Calculated properties

A (111) slab of uzonite (tetraarsenic pentasulfide) was studied in r2SCAN+rVV10, where its surface energy per unit area equals 0.19 J m-2.
Within DFT (r2SCAN), chlorine at an interstitial site in monoclinic Ni5B2 (nickel boride) in C2/c is found to have an effective volume of one added chlorine atom of 16.9 Å^3 and a Δμ_tot of the cell upon incorporation of a single Cl atom of 0.00 Bohr magnetons.
Within DFT (r2SCAN), trigonal TlNb6Te8 (thallium niobium telluride) in P-3 is found to have a net magnetization of 0.00 μB per atom.
orthorhombic Sc-Ru-Sn compound Sc5Ru6Sn in Cmmm was studied in DFT (r2SCAN), where its net magnetization equals 0.00 μB per atom.
Within DFT (r2SCAN), orthorhombic Mn-Fe-Al compound MnFe6Al5 in Cmmm is found to have an E_form of -0.14 eV per atom.
monoclinic Mn2Te3O8 in C2/c was studied in r2SCANh, where its maximum local magnetic moment equals 4.16 Bohr magnetons, its saturation magnetisation μ_0M_s equals 0.00 T and its energy of the lowest non-ferromagnetic order relative to the ferromagnetic state equals -14 meV per magnetic atom.
Within r2SCAN with the RPA's correction, a neutral nitrogen vacancy in rock-salt zirconium nitride in Fm-3m is found to have a RPA-corrected E_f(V_X) for the most electronegative element X of 3.55 eV.
Within hybrid DFT (HSE06), tetragonal Ag2HgGeTe4 in I-42m is found to have a calculated energy gap of 0.23 eV.
a (01-18)-oriented rhombohedral ordered Zr0.75Ti0.25N surface in R-3m was studied in DFT (r2SCAN), where its r2SCAN molecular adsorption energy of H2O equals -0.71 eV.
Within hybrid DFT (HSE06), monoclinic yttrium pyrogermanate in P21/c is found to have a calculated minimum vertical gap between the valence and conduction bands of 5.79 eV.
Within DFT (r2SCAN), a (103) slab of orthorhombic UWC2 (uranium tungsten carbide) in Pnma is found to have a WF of 3.79 eV.
Within r2SCAN+rVV10, Li17Ag3Sn6 in P31m is found to have a volumetric mass density of 4.08 g/cm^3, a formation energy with respect to competing phases of 19 meV/atom, a cohesive energy of 2.60 eV per atom and an electronic DOS g(E_F) of 0.27 per eV per atom.
Within r2SCAN+rVV10, In31ZrTe16S32 in Cm is found to have a volumetric mass density of 4.50 g/cm^3, a formation energy with respect to competing phases of 66 meV/atom and a cohesive energy of 3.46 eV per atom.
monoclinic CaHg2Te3 (calcium mercury telluride) in Cc was studied in r2SCAN+rVV10, where its net magnetization equals 0.00 μB per atom.
Within HSE06+D3, cubic silicon tetrafluoride in I-43m is found to have an E_form of -3.29 eV per atom.
Within DFT (r2SCAN), the (21-30) surface of Mg3BN3 in P63/mmc is found to have a surface energy per unit area of 1.23 J m-2.
Fe2Co13 in P-1 was studied in r2SCAN+rVV10, where its rigidity modulus equals 85 GPa and its E equals 225 GPa.
Within DFT (r2SCAN), orthorhombic CsCuZrSe3 (cesium copper zirconium selenide) in Cmcm is found to have an electronic dielectric permittivity ε_el (r2SCAN meta-GGA) of 8.32.
Within r2SCAN+rVV10, rhombohedral Pb4Bi2Se7 (lead bismuth selenide) in R-3m is found to have a volumetric mass density of 7.92 g/cm^3, a formation energy with respect to competing phases of 4 meV/atom and a cohesive energy of 3.36 eV per atom.
Within DFT (r2SCAN), the (110) surface of CaPtSi3 in I4mm is found to have a surface energy per unit area of 1.09 J m-2.
Within DFT (r2SCAN), Mo3Te4 in R-3 is found to have a compression modulus of 37 GPa.
orthorhombic SmNb2N4 (samarium niobium nitride) in Cmcm was studied in DFT (r2SCAN), where its compression modulus equals 252 GPa.
Within band alignment in G0W0 (on r2SCAN's bands), a (11-20)-oriented rhombohedral ZnGaAsS surface in R3m is found to have an ionization energy (G0W0) of 6.06 eV, a G0W0 electron affinity of 3.83 eV, a CBM energy above the H⁺/H₂ redox level at pH 7 (G₀W₀) of 0.20 eV, an OER overpotential χ(O₂) supplied by the G₀W₀ valence band edge at pH 7 of 0.80 eV and a limiting overpotential available for splitting neutral water at the most stable facet from one-shot GW of 0.20 eV.
The (10-11) surface of Hf5Si3N in P63/mcm was studied in DFT (r2SCAN), where its WF equals 3.43 eV.
Within r2SCAN+rVV10, orthorhombic MgAlCrS4 (magnesium aluminum chromium sulfide) in Imma (remark: with most of the surface rearranged) is found to have a crystal elongation from the Wulff construction of 1.01, an ECS flatness of 1.041, a fractional area of the dominant set of symmetry-equivalent faces on the Wulff polyhedron of 39 %, a weighted surface energy of the Wulff shape of 0.88 J m-2 and an energy of formation of a 5 nm nanocrystal of -1.190 eV per atom.
tetragonal Tb-Au-In compound Tb2Au2In in P4/mbm was studied in r2SCAN+rVV10, where its crystal elongation from the Wulff construction equals 1, its ECS flatness equals 1.07, its fractional area of the dominant set of symmetry-equivalent faces on the Wulff polyhedron equals 38 %, its weighted surface energy of the Wulff shape equals 1.33 J m-2, its energy of formation of a 5 nm nanocrystal equals -0.690 eV per atom and its sphericity of the Wulff shape equals 0.95.
tetragonal HfTaSe (hafnium tantalum selenide) in P4/nmm was studied in optB86b-vdW, where its volume equals 19.8 Å³/atom.
Within DFT (r2SCAN), the (101) surface of Pd5Al3 in I4/mmm is found to have a surface energy per unit area of 1.57 J m-2.
Within r2SCAN+rVV10, monoclinic CrTiTe4 (chromium titanium telluride) in C2/m is found to have an exfoliation energy excluding the vdW contribution of 5.5 meV/Å².
a (021)-oriented orthorhombic Fe-Ni compound Fe3Ni surface in Cmmm was studied in DFT (r2SCAN), where its surface energy per unit area equals 2.57 J m-2.
Within r2SCAN+rVV10, rhombohedral Tl2GeTeO6 in R3 is found to have a compression modulus of 42 GPa.
In the lab, CoAl3 (phase not stated) shows a formation enthalpy of -36.4 kcal/mol (298 K). Within DFT (r2SCAN), monoclinic Co-Al compound CoAl3 in C2/m is found to have an E_form of -0.36 eV per atom.